Simulation summary

* cleavage of bromine from surface-bound SiBr₂I, with SiBrI and Br both staying adsorbed, on NbSi₂(10-12) terminated by silicon: optB88-vdW//rev-vdW-DF2 (remark: the same calculation in rev-vdW-DF2 missed its lab check) activation barrier from the adsorbed reactant 0.29 eV
* bare Mo(110), reaction C6H17N2Si* + H2O → SiMe2(NMe2)2 + OH* at a full inhibitor layer of bis(dimethylamino)dimethylsilane (bound by SiMe2(NMe2)2 → SiC6H17N2* + ½ H2; 2.0 per nm²), 1.54 nm² cell: rev-vdW-DF2//r2SCAN+rVV10 (remark: r2SCAN+rVV10 missed its lab check on layers' densities and losses) transition-state energy (relative to the separated reactants) 0.36 eV
* bare W(110), MoCl5 adsorbed on a full inhibitor layer of pentanenitrile (bound by BuCN → C5H8N* + ½ H2; 2.7 per nm²), less one molecule per cell,, 1.48 nm² cell: optB88-vdW//r2SCAN+rVV10 (remark: not checked against measurements; its electronic state is in doubt) molecular adsorption energy (negative if bound) -4.27 eV
* isolated Mo adatom on a pseudomorphic Pt monolayer on Ru(0001): PBEsol (remark: not checked against measurements; the added element's arrangement is assumed) hopping diffusion barrier in the easiest direction 0.180 eV
* amorphous form of InGaZnO₄, Ga atom (neighbours O at 1.83, 1.85, 1.86 and 1.92 Å; nearest metal Zn at 2.89 Å; 6.32 Å from the defect) at an O vacancy holding one H (charge 0; as H on metal; the missing O was bonded to 3 In and 1 Zn; nearest metals In at 2.1 Å, Zn at 2.3 Å, In at 2.5 Å, In at 2.8 Å and Ga at 3.0 Å): LAK on r2SCAN geometries (remark: a learned potential made the glass; this form is never the stable one in HSE06) net s spin on the atom (in its PAW sphere) -0.004 electrons, net p spin on the atom (in its PAW sphere) -0.003 electrons, net d spin on the atom (in its PAW sphere) 0.006 electrons
* monoclinic zirconium dioxide (P2₁/c, #14), La-for-Zr substitution, charge +2, spin 3/2, about C1 symmetry, nucleus: O with 2 Zr at 2.06 to 2.24 Å, 1 O at 2.31 Å and 1 La at 2.37 Å, 6.0 Å from the atom with the most spin, mean of 2 alike: DD-PBE0 on HSE06 geometries (remark: a lower, rearranged state exists) isotropic ¹⁷O hyperfine coupling a -18.5 MHz, axial ¹⁷O hyperfine coupling b (A∥ = a + 2b) -26.5 MHz, quadrupole coupling eQVzz/h of ¹⁷O -8.50 MHz, net spin on the atom (in its Voronoi cell) 0.499 electrons
* monoclinic hafnia, Sn-for-Hf substitution paired with an O monovacancy, charge +2, on the O site with 3 Hf at 2.04 to 2.14 Å: r2SCAN (remark: such values missed their lab check) initial-state O 1s binding-energy shift from the perfect crystal (one atom 1.8 Å from the defect's centre) 1.10 eV, initial-state O 1s binding-energy shift from the perfect crystal (one atom 2.0 Å from the defect's centre) 0.82 eV, initial-state O 1s binding-energy shift from the perfect crystal (one atom 2.1 Å from the defect's centre) 0.77 eV, initial-state O 1s binding-energy shift from the perfect crystal (one atom 2.5 Å from the defect's centre) 0.38 eV, initial-state O 1s binding-energy shift from the perfect crystal (one atom 2.7 Å from the defect's centre) 0.64 eV, initial-state O 1s binding-energy shift from the perfect crystal (one atom 3.1 Å from the defect's centre) 0.42 eV
* splitting of surface-bound NH into adsorbed hydrogen and nitrogen atoms on Al-terminated CuAl₂(001) in the θ phase: harmonic transition-state theory on optB88-vdW//rev-vdW-DF2 (remark: the same calculation in rev-vdW-DF2 missed its lab check on barriers) log10 of the forward rate constant in s⁻¹ (200 °C) -3.6, log10 of the forward rate constant in s⁻¹ (300 °C) -0.7, log10 of the forward rate constant in s⁻¹ (400 °C) 1.4, log10 of the backward rate constant in s⁻¹ (300 °C, per site at unit coverages) 2.2
* O vacancy with two H inside, in amorphous InGaO (cation ratio In:Ga = 2:1): DD-PBE0 (remark: a learned potential made the glass; not checked against measurements; in r2SCAN it would probably ionise first at most sites) standard deviation over sites of the lowest single-hop barrier (charge 0, H moves among the metals) 0.49 eV
* gaseous AlH2(nPr): PBE0-D3(BJ) dipole moment 0.94 D, HOMO energy -7.50 eV, theoretical HOMO-LUMO gap 6.20 eV, zero-point energy 277.4 kJ/mol, standard entropy at 298 K 337 J/(mol K), harmonic wavenumber of the strongest infrared band 1901 cm-1
* La3Al (Pm-3m), r2SCAN structure: PBEsol + Boltzmann transport with a constant mean free path (remark: the same calculation in r2SCAN missed its lab check; the lattice has imaginary phonons at 295 K in one or more functionals) ordinary weak-field Hall coefficient at 295 K (negative if electron-like) -0.721 ×10⁻¹⁰ m³/C
* a-In–Ga–Zn–O with cation ratio In:Ga:Zn = 2:2:1, H atom (of a hydroxyl; nearest O at 0.969 and 2.14 Å; its O has In at 2.12 Å (which has 6 O), In at 2.25 Å (4 O), In at 2.43 Å (6 O)) at interstitial H (charge -1; as a hydroxyl; nearest metals Ga at 2.7 Å, In at 2.7 Å, In at 2.8 Å, In at 2.9 Å and In at 3.1 Å): HSE06 on r2SCAN geometries (remark: such values missed their lab check, which had only other elements; a learned potential made the glass; metals trap two of the electrons, and in HSE06 such forms are almost never as stable as charge +1) quadrupole coupling C_Q of ²H 0.281 MHz, field-gradient asymmetry η 0.03
* NbRh3 (P63/mmc): TASK (remark: not checked against measurements) Fermi surface area summed over both spins 34.3 Å⁻², mean Fermi velocity 5.68 ×10⁵ m/s, density of states at the Fermi level 0.590 states/(eV atom)
* adsorbate-free (111) surface of CoSi₂ with Si/Co/Si as its top three atomic layers, Co atom (in C4CoO4; bonded to 4 C, and to Si of the surface; Co-C 1.76 to 1.83 Å, Co-surface Si 2.46 Å) of reacted Co2(CO)8 (split into 2 × C4CoO4 (on Co and Si)), coverage 0.91 per nm²: PBEsol ΔSCF on r2SCAN+rVV10 geometries (remark: not checked against measurements; other products may be lower; less sure for a transition metal in a compound) core-level Co 2p3/2 binding-energy shift (relative to Co bonded to 5 C and Co in gaseous Co2(CO)8, after adding the adsorbate-free surface's work function) -1.84 eV
* surface-hydroxylated (0001) α-Al₂O₃ (areal density of bridging OH = 15.3 nm⁻²), F atom (bonded to Si; accepting 2 H bonds from O; one of 4 alike) of intact adsorbed SiF4, coverage 0.73 per nm²: PBEsol ΔSCF on r2SCAN+rVV10 geometries (remark: its lab check passed, but had no case like this; a bond of the surface opens) core-level F 1s binding energy (from the vacuum level of the adsorbate-free surface, calibrated to one measured line) 690.21 eV
* Zn+Hf co-substituted AlN in the zinc blende structure (cation site fractions: Zn 12.5%, Hf 12.5%), stress-free, one quasi-random Al36Zn6Hf6N48 cell: LDA (remark: not checked against measurements) energy relative to the wurtzite phase 24.1 meV per formula unit
* adsorbate-free Rh(111), surface Rh atom (bonded to 9 Rh, and to N of the adsorbate; 0.1 Å above the adsorbate-free surface's top heavy atom; one of 3 alike) beside intact adsorbed benzotriazole, coverage 1.01 per nm²: r2SCAN on r2SCAN+rVV10 geometries Bader charge of Rh (ground state) 0.07 e, Bader charge of Rh (with the core hole, counting its charge) -0.05 e, range of the initial-state Rh 3d5/2 shifts over the like atoms (highest less lowest) 0.20 eV
* β-Si₃N₄(0001) surface with 6.0 NH₂ and 6.0 NH groups per nm², Se atom (in HSe, which has no bond to the surface; bonded to H; accepting 4 H bonds from N) of reacted H2Se (split into HSe (with no bond to the surface) and H (on N)), coverage 0.67 per nm²: r2SCAN on r2SCAN+rVV10 geometries (remark: other products may be lower) Bader charge of Se (ground state) -0.59 e, Bader charge of Se (with the core hole, counting its charge) -0.14 e, adsorbate's gain of Bader electrons with the core hole (which overstates the charge transfer) 0.22
* α-cristobalite SiO₂(101) surface with 4.9 single silanol groups/nm², reaction O-SiH3* + NH2 → O-SiH2* + NH3 (hydrogen abstraction by a radical; following O-H* + SiH3(NiPr2) → O-SiH3* + HNiPr2; the grafted Si is bonded to one O of the surface), 1.63 nm² cell: r2SCAN+rVV10 (remark: not checked against measurements; depends by tenths of an eV on whether the radical is hydrogen-bonded; depends on whether the radical takes a hydrogen bond) activation barrier (from the adsorbed state) 0.22 eV, transition-state energy (relative to the separated reactants) -0.26 eV, reverse barrier (from the adsorbed products) 1.04 eV, overall barrier (largest rise from any state to a later one, desorption included) 0.58 eV
* vacuum-separated Hf₀.₅Zr₀.₅O₂ (010) slab containing 6 cation layers and constructed from the monoclinic structure (space group P21/c), Hf and Zr in alternate planes, with 2 × (O added as a peroxide) on each face per 27 Å² cell: PBEsol on r2SCAN+rVV10 geometries (remark: not checked against measurements) surface energy (mean of both faces, relative to the crystal and free O2 at 0 K) 1.3 J/m2, energy relative to the bulk monoclinic (P21/c) phase and free O2 at 0 K 355.1 meV per cation, energy change from the bare film (per O added as a peroxide, taking up O2, negative if favorable) -0.092 eV, magnitude of the difference between its faces' vacuum levels 0.03 eV
* an adlayer of atomic C on Ir(211), 1.09 nm² cell: optB88-vdW//rev-vdW-DF2 mean formation energy per adsorbate (0.9 per nm², against CH4(g) and H2(g)) 1.32 eV, mean formation energy per adsorbate (3.7 per nm², against CH4(g) and H2(g)) 1.54 eV, mean formation energy per adsorbate (5.5 per nm², against CH4(g) and H2(g)) 1.70 eV
* bixbyite indium(III) oxide, Li interstitial, charge +1: r2SCAN on-site force constant of Li (softest direction) 4.0 eV/Å², on-site force constant of Li (intermediate direction) 8.1 eV/Å², on-site force constant of Li (stiffest direction) 10.1 eV/Å²
* gas-phase ion-pair formation e⁻ + Hf(NMe2)4 → Hf(NMe2)3⁺ + NMe2⁻ + e⁻: B2GP-PLYP-D3(BJ)//ωB97X-D3(BJ) (remark: not checked against measurements) thermochemical threshold energy at 0 K 8.90 eV
* a-In–Ga–Zn–O with cation ratio In:Ga:Zn = 2:1:3, Zn atom (bonded to 4 O; 3.46 Å from the defect) at an O vacancy (charge +2; the missing O was bonded to 2 In and 1 Zn; nearest metals Zn at 2.1 Å, In at 2.2 Å, In at 2.3 Å, In at 3.3 Å and Zn at 3.5 Å): r2SCAN (remark: such values missed their lab check; a learned potential made the glass) quadrupole coupling C_Q of ⁶⁷Zn -14.3 MHz, field-gradient asymmetry η 0.54